monoclinic Y$_6$AsPSe$_4$ [C2/m]
functional: HSE06
ΔE$_f$: -1.99 eV/atom

orthorhombic TiMo$_2$Ga$_9$ [Fmmm]
functional: BLYP
remark: doubtful: it includes the strain energy of another functional's geometry
ΔE$_f$: 0.04 eV/atom

cubic RhSn$_2$ [Fm-3m]
functional: LAK
remark: doubtful
DOS within ~0.4 eV of E$_F$: 0.434 states/eV per atom

orthorhombic Y$_6$Zn$_3$AlGa$_2$ [Immm], +1.2% uniaxial strain along [001]
functional: PBEsol
remark: without LO-TO splitting
highest-frequency Γ mode without LO–TO splitting: 260 cm-1